compound; space group; functional; remark; K/μ; longitudinal sound velocity [km/s]; transverse elastic wave velocity vt [km/s]; average speed of sound [km/s]; Debye characteristic temperature [K]; minimal lattice thermal conductivity (k_min) [W m-1 K-1]
Ti₅ZnAl₃; P6₃/mcm, No. 193; r²SCAN; metallic, and in good metals electrons carry most of the heat; 1.38; 7.22; 4.38; 4.84; 570; 1.4
C12H23NO6; P1; r2SCAN+rVV10; -; 2.21; 3.90; 2.07; 2.32; 340; 1.1
CaLaZn₁₀; Pmmm, No. 47; r²SCAN; metallic, and in good metals electrons carry most of the heat; 1.67; 4.57; 2.64; 2.93; 336; 0.81
Sc₂VRu₅B₂; P4/mbm, No. 127; r²SCAN; metallic, and in good metals electrons carry most of the heat; 2.10; 6.77; 3.65; 4.08; 516; 1.4
TlC₆OF₅; P-1, No. 2; r2SCAN+rVV10; -; 2.68; 2.61; 1.31; 1.46; 187; 0.53
Cs2ReCl6; Fm-3m; r2SCAN+rVV10; -; 1.79; 2.57; 1.45; 1.62; 156; 0.32
GdMn₁₂; Imm2, No. 44; r²SCAN; metallic, and in good metals electrons carry most of the heat; 1.10; 4.74; 3.04; 3.34; 394; 0.95
strontium hydroxide bromide; C2/m, No. 12; r²SCAN; -; 2.62; 3.41; 1.71; 1.92; 208; 0.50